Simulation summary

monoclinic SnNbTaO₆ (space group No. 5) by HSE06 hybrid DFT -> density ρ 6.947 g/cm^3, average nearest-neighbor distance ⟨dNN⟩ 1.916 Å, cell parameter a 17.22 Å, b-axis length 4.868 Å, c lattice constant 5.575 Å, lattice parameter β (conventional cell) 91.67 degrees
Ba4Mn3NiAs4N2 (space group P1) by r2SCAN meta-GGA (remark: doubtful) -> density ρ 5.720 g/cm^3, average nearest-neighbor distance ⟨dNN⟩ 2.343 Å, cell parameter a 6.381 Å, b-axis length 6.908 Å, c lattice constant 8.407 Å, ⟨dNN⟩ for Ni 1.827 Å
monoclinic W₂CaSrO₈ (space group No. 3) by DFT (PBEsol) -> density ρ 6.537 g/cm^3, average nearest-neighbor distance ⟨dNN⟩ 1.930 Å, cell parameter a 5.251 Å, b-axis length 5.737 Å, c lattice constant 5.277 Å, lattice parameter β (conventional cell) 95.05 degrees
orthorhombic Ga₄InSb₅ (space group No. 44) by r2SCAN meta-GGA -> density ρ 5.539 g/cm^3, average nearest-neighbor distance ⟨dNN⟩ 2.672 Å, cell parameter a 4.397 Å, b-axis length 21.99 Å, c lattice constant 6.215 Å, mean interatomic distance between gallium and its 4 nearest neighbouring atoms 2.666 Å